Simulation summary

Formula, System, Method, Remark, Cation layer 7–8 spacing change vs. bulk (layer 1 on the higher-E_vac side) [%]
free-standing (011) slab of monoclinic (P21/c) Hf0.5Zr0.5O2 with 8 cation layers, "alternating Hf/Zr layers, NH substituted for O at 1 site(s) per 38 Å² cell on each side", r2SCAN+rVV10, not checked against measurements; sensitive to the arrangement of H, -14.4